First-principles data

PBEsol on HSE06 geometries predicts that a nitrogen atom occupying an oxygen lattice site neighboring a lithium interstitial in wurtzite zinc monoxide (#186) (charge +1, spin 1/2, about Cs symmetry, nucleus: Zn with 3 O at 1.93 to 1.94 Å and 1 N at 2.18 Å, 2.18 Å from the atom with the most spin) (remark: the isotropic part lacks core polarization) has a ⁶⁷Zn isotropic hyperfine interaction A_iso of -12.8 MHz and an axial hyperfine parameter b(⁶⁷Zn) (where A∥ = a + 2b) of 8.05 MHz.